{"compound": "Mg2Pb2P3As", "space_group": "C2", "system": "in the unit cell of Mg2Sn2P3As", "method": "SCAN0", "computed smallest direct gap [eV]": 1.949}
{"compound": "HfTaS2Te2", "space_group": "P3m1", "method": "r2SCAN+rVV10", "formation energy [eV per atom]": -1.07}
{"compound": "β-zirconium nitride bromide", "method": "rev-vdW-DF2", "shear modulus (Hill average) [GPa]": 23.42, "Young's modulus (Hill average) [GPa]": 60.94, "elastic constant C11 [GPa]": 164.5, "elastic constant C12 [GPa]": 70.95, "elastic constant C13 [GPa]": 15.33}
{"compound": "CaIrIn", "space_group": "Pnma", "method": "MACE-MPA-0 (machine-learned potential)", "formation energy [eV per atom]": -0.45}
{"compound": "ScTi2BiO6", "space_group": "I4mm", "method": "v2-sregTM", "net magnetic moment [μB per atom]": 0.17}
{"compound": "PdAu2", "space_group": "C2/m", "method": "MACE-MPA-0 (machine-learned potential)", "formation energy [eV per atom]": -0.08}
{"compound": "BaSrMg5Au5", "space_group": "Pmmm", "method": "DFT (PBEsol)", "volume [Å³ per atom]": 22.5}
{"compound": "La2AgPb", "space_group": "Fm-3m", "method": "r2SCAN+rVV10", "volume [Å³ per atom]": 29.8}
{"compound": "BaB2O3F2", "space_group": "P31m", "method": "DFT-LDA", "remark": "doubtful: it includes the strain energy of another functional's geometry", "formation energy [eV per atom]": -3.27}
{"compound": "CF2OS", "space_group": "P21/c", "system": "-0.75% biaxial strain in the (010) plane", "method": "r2SCANh", "computed smallest direct gap [eV]": 4.674}
{"compound": "MgLaAgPb2", "space_group": "I-4m2", "method": "DFT (PBEsol)", "formation energy [eV per atom]": -0.30}
{"compound": "AgAuAl", "space_group": "Fmm2", "method": "DFT-LDA", "density of states within about 0.4 eV of the Fermi level [states/eV per atom]": 0.245}
{"compound": "Ba2Sc2O5", "space_group": "P4/mmm", "method": "r2SCAN meta-GGA", "volume [Å³ per atom]": 15.8}
{"compound": "Zr4Fe7Ge6", "space_group": "Im-3m", "method": "MACE-MPA-0 (machine-learned potential)", "volume [Å³ per atom]": 14.8}
{"compound": "SrCu", "space_group": "P6_3/mmc", "method": "MS-B86bl", "volume [Å³ per atom]": 32.0}
{"compound": "HfPdPtAl", "space_group": "F-43m", "method": "DFT (PBEsol)", "lowest optical phonon at the zone centre (negative if imaginary) [cm⁻¹]": 61.66}